According to r²SCAN with HSE06 band edges, C(O) in moganite (O₂Si) (site 8f at 0.21 0.43 0.69, in the growth that favours it most) (remark: further charges may be stable) has a formation energy with Fermi level in mid gap of 4.01 eV.